First-principles data

In2GeS (space group I-42d), (110) surface; r2SCAN (remark: on (110), C next to In, H to Ge); r2SCAN activation energy for dissociation of adsorbed CH4: 1.56 eV; ΔE‡_diss from CH4(g) (r²SCAN): 1.457 eV; final-state energy for CH4 dissociation onto adjacent sites (r2SCAN): 0.16 eV; DFT-r2SCAN transition-state energy for bond cleavage in CH4: 1.46 eV
Sm3Ru2Ga3 (010) surface (space group Cmcm, No. 63); r2SCAN (remark: on (010), C next to Sm, H to Ru and Sm); r2SCAN activation energy for dissociation of adsorbed CH4: 0.59 eV; ΔE‡_diss from CH4(g) (r²SCAN): 0.392 eV; final-state energy for CH4 dissociation onto adjacent sites (r2SCAN): -0.47 eV; DFT-r2SCAN transition-state energy for bond cleavage in CH4: 0.39 eV
KPd4Sn2 (110) surface (space group I4/mcm, No. 140); r2SCAN (remark: on (110), next to Pd); r2SCAN activation energy for dissociation of adsorbed CH4: 1.02 eV; ΔE‡_diss from CH4(g) (r²SCAN): 0.911 eV; final-state energy for CH4 dissociation onto adjacent sites (r2SCAN): 0.42 eV; DFT-r2SCAN transition-state energy for bond cleavage in CH4: 0.91 eV
Y2Rh2Ga (001) surface (space group Immm, No. 71); r2SCAN (remark: on (001), C next to Y, H to Rh and Y); r2SCAN activation energy for dissociation of adsorbed CH4: 1.02 eV; ΔE‡_diss from CH4(g) (r²SCAN): 0.89 eV; final-state energy for CH4 dissociation onto adjacent sites (r2SCAN): -0.01 eV; DFT-r2SCAN transition-state energy for bond cleavage in CH4: 0.89 eV
Zn3GaO4 (112) surface (space group I-42m, No. 121); r2SCAN (remark: on the Zn3Ga side of (112), C next to Zn, H to Ga); r2SCAN activation energy for dissociation of adsorbed CH4: 1.23 eV; ΔE‡_diss from CH4(g) (r²SCAN): 1.153 eV; final-state energy for CH4 dissociation onto adjacent sites (r2SCAN): -0.53 eV; DFT-r2SCAN transition-state energy for bond cleavage in CH4: 1.15 eV
Nb4O5 (201) surface (space group P42/nmc, No. 137); r2SCAN (remark: on (201), next to Nb); r2SCAN activation energy for dissociation of adsorbed CH4: 0.33 eV; ΔE‡_diss from CH4(g) (r²SCAN): 0.189 eV; final-state energy for CH4 dissociation onto adjacent sites (r2SCAN): -0.64 eV; DFT-r2SCAN transition-state energy for bond cleavage in CH4: 0.19 eV
YNi3Sn2 (10-10) surface (space group P-62m, No. 189); r2SCAN (remark: on (10−10), C next to Y, H to Ni and Y); r2SCAN activation energy for dissociation of adsorbed CH4: 1.25 eV; ΔE‡_diss from CH4(g) (r²SCAN): 1.102 eV; DFT-r2SCAN transition-state energy for bond cleavage in CH4: 1.10 eV
NbPtSi (space group Pnma), (210) surface; r2SCAN (remark: on (210), next to Nb); r2SCAN activation energy for dissociation of adsorbed CH4: 0.95 eV; ΔE‡_diss from CH4(g) (r²SCAN): 0.669 eV; DFT-r2SCAN transition-state energy for bond cleavage in CH4: 0.67 eV
A15 Nb3Os (space group Pm-3n), (100) surface; r2SCAN (remark: on the Nb2Os side of (100), next to Nb); r2SCAN activation energy for dissociation of adsorbed CH4: 0.38 eV; ΔE‡_diss from CH4(g) (r²SCAN): 0.185 eV; final-state energy for CH4 dissociation onto adjacent sites (r2SCAN): -0.80 eV; DFT-r2SCAN transition-state energy for bond cleavage in CH4: 0.18 eV
ordered Ga0.5Al0.5Sb (11-20) surface (space group R3m, No. 160); r2SCAN (remark: on (11−20), C next to Al, H to Al and Sb); r2SCAN activation energy for dissociation of adsorbed CH4: 1.54 eV; ΔE‡_diss from CH4(g) (r²SCAN): 1.46 eV; final-state energy for CH4 dissociation onto adjacent sites (r2SCAN): 0.55 eV; DFT-r2SCAN transition-state energy for bond cleavage in CH4: 1.46 eV
Ti6Pb2O (0001) surface (space group P-3m1, No. 164); r2SCAN (remark: on (0001), next to Ti); r2SCAN activation energy for dissociation of adsorbed CH4: 0.50 eV; ΔE‡_diss from CH4(g) (r²SCAN): 0.437 eV; final-state energy for CH4 dissociation onto adjacent sites (r2SCAN): -1.95 eV; DFT-r2SCAN transition-state energy for bond cleavage in CH4: 0.44 eV
Y2Cu3 (010) surface (space group Cmcm, No. 63); r2SCAN (remark: on (010), C next to Y, H to Cu and Y); r2SCAN activation energy for dissociation of adsorbed CH4: 0.84 eV; ΔE‡_diss from CH4(g) (r²SCAN): 0.724 eV; final-state energy for CH4 dissociation onto adjacent sites (r2SCAN): -0.68 eV; DFT-r2SCAN transition-state energy for bond cleavage in CH4: 0.72 eV
L21 ScPd2Al (110) surface; r2SCAN (remark: on (110), C next to Sc, H to Pd and Sc); r2SCAN activation energy for dissociation of adsorbed CH4: 1.19 eV; ΔE‡_diss from CH4(g) (r²SCAN): 0.925 eV; DFT-r2SCAN transition-state energy for bond cleavage in CH4: 0.92 eV
Mn3GaVSe8 (space group R3m), (01-12) surface; r2SCAN (remark: on the MnSe2 side of (01−12), C next to Mn, H to Se); r2SCAN activation energy for dissociation of adsorbed CH4: 1.98 eV; ΔE‡_diss from CH4(g) (r²SCAN): 1.925 eV; final-state energy for CH4 dissociation onto adjacent sites (r2SCAN): 1.36 eV; DFT-r2SCAN transition-state energy for bond cleavage in CH4: 1.92 eV
SmNiSi3 (space group Cmmm), (131) surface; r2SCAN (remark: on (131), next to Ni); r2SCAN activation energy for dissociation of adsorbed CH4: 1.11 eV; ΔE‡_diss from CH4(g) (r²SCAN): 0.88 eV; DFT-r2SCAN transition-state energy for bond cleavage in CH4: 0.88 eV
Y5Te7 (001) surface (space group C2/m, No. 12); r2SCAN (remark: on the first side of (001), next to Y); r2SCAN activation energy for dissociation of adsorbed CH4: 1.85 eV; ΔE‡_diss from CH4(g) (r²SCAN): 1.593 eV; DFT-r2SCAN transition-state energy for bond cleavage in CH4: 1.59 eV
CuCd2GaSe4 (102) surface (space group I-42m, No. 121); r2SCAN (remark: on (102), C next to Ga, H to Se); r2SCAN activation energy for dissociation of adsorbed CH4: 1.71 eV; ΔE‡_diss from CH4(g) (r²SCAN): 1.59 eV; final-state energy for CH4 dissociation onto adjacent sites (r2SCAN): 0.48 eV; DFT-r2SCAN transition-state energy for bond cleavage in CH4: 1.59 eV
gallium arsenide (110) surface; r2SCAN (remark: on (110), C next to Ga, H to As); r2SCAN activation energy for dissociation of adsorbed CH4: 1.82 eV; ΔE‡_diss from CH4(g) (r²SCAN): 1.737 eV; final-state energy for CH4 dissociation onto adjacent sites (r2SCAN): 0.33 eV; DFT-r2SCAN transition-state energy for bond cleavage in CH4: 1.74 eV